Formula	Symmetry	System	Method	Electron work function [eV]
orthorhombic Mg5CrRh6	Immm	(101)-oriented surface, top layer a half-occupied layer of Rh, then 2 Mg, 2 Rh and MgCr	r2SCAN meta-GGA	3.95